Simulation summary

Task: estimate the a mean-field microkinetic model on rev-vdW-DF2 (worse than guessing on published processes) result for thermal ALD of PtSi on Si-terminated PtSi(011) (b < a < c setting) using sequential Pt(CH3)2(CO)2, SiHCl3 and H2 pulses (doses: 10 Pa for 2 s then 100 Pa for 10 s then 100 Pa for 10 s, with 5 s purges) (remark: this model missed its lab check; growth from the precursor alone may be false; the model has no sink for the precursor's carbon, so any that stays limits growth; saturation is unsure, as dense layers rebuild the surface; by-products leave only because the model's crowding weakens their binding; unlimited, CVD-like growth from an endless supply of gas, off the film's composition, with solid C favoured).
Answer: net GPC (Pt, 300 °C) 0.94 atoms/nm², net GPC (Si, 300 °C) 0.0063 atoms/nm², net GPC (Pt, 400 °C) 7.2 atoms/nm² and net GPC (Si, 400 °C) 0.092 atoms/nm²